Calculations on CsPdSn (Pnma) with r2SCAN+rVV10 yield an ωp (E ∥ b) of 4.07 eV, a plasma frequency ωp along c of 2.87 eV and a largest plasma energy ħω_p along any direction of 4.07 eV. Calculations on Sr2GeN2 (Cmce) with r2SCAN+rVV10 yield an ωp (E ∥ b) of 0.28 eV, a plasma frequency ωp along c of 0.61 eV and a largest plasma energy ħω_p along any direction of 1.06 eV. With r2SCAN+rVV10, we obtain for La2TeBr2 (R-3m) an ωp (E ∥ b) of 3.70 eV, a plasma frequency ωp along c of 0.18 eV and a largest plasma energy ħω_p along any direction of 3.70 eV.